Simulation summary

Calculations on an O atom (bonded to 2 Ga and 1 Zn; 3.37 Å from the defect) at an O vacancy holding one H (charge +1; as H on metal; the missing O was bonded to 1 Ga and 3 Zn; nearest metals Ga at 1.8 Å, Zn at 1.9 Å, Zn at 2.9 Å, Zn at 3.1 Å and Ga at 3.3 Å) in amorphous InGaZnO4 (cooled at 3 K/ps) with LAK on r2SCAN geometries (remark: such values missed their lab check; a learned potential made the glass; includes a lasting rearrangement of the glass) yield a C_Q(¹⁷O) of 4.32 MHz.